DFT results

[PBEsol] Pt2Si (space group P31m), Fe replacing Pt (Fe_{Pt}) (11-fold site), 1 in every 18 substituted: D(E) averaged from about 0.4 eV below to about 0.4 eV above E_F = 0.261 states/eV per atom, DOS spin polarization near E_F = -38.21 %, total spin magnetic moment of the cell = 2.691 μ_B, max. atomic spin moment m_s = 2.596 μ_B
[vdW-DF-cx] IrGaAl4 (space group I41/amd): D(E) averaged from about 0.4 eV below to about 0.4 eV above E_F = 0.331 states/eV per atom
[HISS] W3V2CN4 (space group Amm2): D(E) averaged from about 0.4 eV below to about 0.4 eV above E_F = 0.300 states/eV per atom
[MS-B86bl] Rh11PtNb4 (space group I4/mmm) (remark: doubtful: the average over energy may be far from the value at the Fermi level itself, and can even change the other way): D(E) averaged from about 0.4 eV below to about 0.4 eV above E_F = 0.537 states/eV per atom
[rVV10] Bi2InCu2Se2O4 (space group I4/mmm), Sn replacing In (Sn_{In}), 1 in every 4 substituted: D(E) averaged from about 0.4 eV below to about 0.4 eV above E_F = 0.243 states/eV per atom
[r²SCAN+rVV10] PdNbSi (space group Pnma): D(E) averaged from about 0.4 eV below to about 0.4 eV above E_F = 0.527 states/eV per atom
[PBEsol] RuAl6 (space group Cmcm), Ag substituting for Al (site 3 of 3), 1 in 24: D(E) averaged from about 0.4 eV below to about 0.4 eV above E_F = 0.273 states/eV per atom
[SOGGA] AlCo6Si (space group P4/mmm), neutral Co-site vacancy (V_{Co}) (next to 4 Al and 8 Co), supercell of 32 atoms: D(E) averaged from about 0.4 eV below to about 0.4 eV above E_F = 1.276 states/eV per atom, DOS spin polarization near E_F = -54.06 %, total spin magnetic moment of the cell = 24.59 μ_B, max. atomic spin moment m_s = 1.517 μ_B
[HSE06] MoSc7N8 (space group Fmmm), close dopant pair: D(E) averaged from about 0.4 eV below to about 0.4 eV above E_F = 0.067 states/eV per atom
[r²SCAN+D3(BJ)-ATM+SOC] MoTaS3Se (space group P3m1): D(E) averaged from about 0.4 eV below to about 0.4 eV above E_F = 0.329 states/eV per atom
[PBEsol] Sr2N2I (space group P-1), La replacing Sr (La_{Sr}), 1 in every 12 substituted (remark: doubtful: it relaxed to a cell whose proportions differ from the given one's by over 8%): D(E) averaged from about 0.4 eV below to about 0.4 eV above E_F = 0.369 states/eV per atom
[r²SCAN] MgTiZn2 (space group P4/mmm): D(E) averaged from about 0.4 eV below to about 0.4 eV above E_F = 0.527 states/eV per atom
[PBEsol] Rh12Ce4Si (space group Im-3m), neutral Rh-site vacancy (V_{Rh}) (9-fold site), supercell of 34 atoms: D(E) averaged from about 0.4 eV below to about 0.4 eV above E_F = 0.937 states/eV per atom
[HSE06] LaTi2Rh2 (space group I4/mmm), neutral La-on-Ti antisite, 25-atom cell: D(E) averaged from about 0.4 eV below to about 0.4 eV above E_F = 0.704 states/eV per atom
[r²SCAN] ordered Ge1.75Si1.25C (space group P1): D(E) averaged from about 0.4 eV below to about 0.4 eV above E_F = 0.131 states/eV per atom
[MVS] Al6CuPt (space group Pmmm) (remark: doubtful): D(E) averaged from about 0.4 eV below to about 0.4 eV above E_F = 0.331 states/eV per atom